Calculated properties

formula, space group, method, real part of the dielectric function at 633 nm, imaginary part of the relative permittivity at 633 nm
BaGa, No. 166, r2SCAN+rVV10, -0.94, 16
CaAu₆In₅, No. 12, r2SCAN meta-GGA, -19, 17
MgFe6P4, P-6m2, r2SCAN meta-GGA, 5.0, 18
AlHf₄N₂S, No. 187, r2SCAN meta-GGA, 0.10, 19
CaLa4Al2, R-3m, r2SCAN meta-GGA, -4.3, 24
NbPt₇, No. 12, r2SCAN meta-GGA, -11, 38
Y3AgAl2, P4/mmm, r2SCAN meta-GGA, 1.2, 25
Y2Zn7Ga, P-4m2, r2SCAN meta-GGA, -2.5, 11
AgIrTe₄, No. 10, r2SCAN+rVV10, 3.0, 17
Ca₂InGe₂, No. 127, r2SCAN meta-GGA, -0.73, 19
Au₃In₂Sn₂, No. 12, r2SCAN meta-GGA, -16, 26
Y₈As₃PTe₃, No. 166, r2SCAN+rVV10, 3.0, 6.0
LaYPd₄Si₄, No. 123, r2SCAN meta-GGA, -4.7, 9.6
BiInS2, C2/m, r2SCAN+rVV10, 13, 5.4
TaNb₂Rh, No. 40, r2SCAN meta-GGA, -5.3, 37
SrCa₂Mg₂, No. 127, r2SCAN meta-GGA, -6.9, 8.3
LaFe₄B, No. 191, r2SCAN meta-GGA, 3.4, 24
ThFe₄Al₈, No. 139, r2SCAN meta-GGA, 3.6, 25
Y₂RuGa₆, No. 164, r2SCAN meta-GGA, 2.0, 22
Ca₂Ir₃PdSi₄, No. 115, r2SCAN meta-GGA, -11, 14
Sr₂AgSn₃, No. 69, r2SCAN meta-GGA, 6.8, 24
Sc₅MgZn₃, No. 193, r2SCAN meta-GGA, 0.24, 12
La2Rh3ZnP4, P-4m2, r2SCAN meta-GGA, 3.0, 13
Sc₂ZrZn₅, No. 38, r2SCAN meta-GGA, -2.9, 18